compound & space group & functional & result \\
\hline
RbFeSi$_{3}$O$_{8}$ feldspar & #2 & r2SCAN+U & d$_{NN}$(Si–O) 1.60 Å; d$_{NN}$(Fe–O) 1.86 Å; d$_{NN}$(Rb–O) 2.91 Å \\
V$_{5}$WAl$_{2}$ & #115 & DFT (r2SCAN) & electronic density of states N(E$_{F}$) with SO coupling 1.12 per eV per atom; SOC-corrected cohesive energy 4.91 eV atom⁻¹ \\
LiNi$_{2}$P$_{3}$O$_{10}$ & #11 & r2SCAN+U & C$_{44}$ 42.6 GPa; C$_{55}$ 67.8 GPa; C$_{66}$ 74.4 GPa; C$_{15}$ 1.4 GPa; C$_{25}$ 18.5 GPa; C$_{35}$ -4.4 GPa \\
calcite-type chromium borate & - & GW (G₀W₀@r2SCAN) & calculated lowest direct bandgap 4.01 eV; calculated E$_{g}$^SOC 3.92 eV; magnitude of the valence-band-edge exchange splitting 1.78 eV; magnitude of the conduction-band-edge exchange splitting 0.60 eV; Z$_{VBM}$ 0.73; quasiparticle renormalization factor Z at the CBM 0.71 \\
MgZnGa & #38 & DFT (r2SCAN) & 3d-projected local density of states at the Fermi level per eV per zinc atom 0.014; 4s-projected local density of states at the Fermi level per eV per gallium atom 0.047; 4p-projected local density of states at the Fermi level per eV per gallium atom 0.66 \\
NiPd$_{2}$Au & #123 & r2SCAN with spin–orbit coupling & Ni orbital magnetic moment (spin quantization axis along c) 0.098 μB; Pd orbital magnetic moment (spin quantization axis along c) 0.005 μB; orbital magnetic moment of nickel with spins along the b axis 0.080 μB; orbital magnetic moment of palladium with spins along the b axis 0.005 μB \\
YScIn2 & P4/mmm & DFT (r2SCAN) & V$_{zz}$ at the In nucleus -13.8 ×10²¹ V/m²; asymmetry parameter of the electric field gradient at In 0.19; In NQCC (absolute value) 258 MHz; highest NQR transition frequency for In 42.9 MHz \\
orthorhombic BaN$_{5}$NpTh$_{2}$ & Immm, No. 71 & DFT (r2SCAN) & formation energy per atom -1.55 eV atom⁻¹ \\
CsTiSe2S & P-1 & r2SCAN+rVV10 & d$_{NN}$(Ti–S) 2.30 Å; d$_{NN}$(Ti–Se) 2.41 Å; minimum Se–Se interatomic distance 2.43 Å; d$_{NN}$(Cs–S) 3.47 Å \\
Gd$_{5}$In$_{3}$O & #140 & DFT (r2SCAN) & C$_{11}$ 103 GPa; C$_{12}$ 30.4 GPa; C$_{13}$ 46.8 GPa; C$_{33}$ 77.6 GPa; C$_{44}$ 42.8 GPa; C$_{66}$ 35.1 GPa \\
TiPdAu$_{4}$ & #12 & DFT (r2SCAN) & compression modulus 170 GPa \\
Pb2MnV2O8(OH) & P21/m & r2SCAN+U & effective mass of electrons along the crystallographic b axis 1.9 m₀; electron effective mass along a direction 10° from the reciprocal axis c* 12 m₀; electron effective mass at 10° from the a axis 31 m₀ \\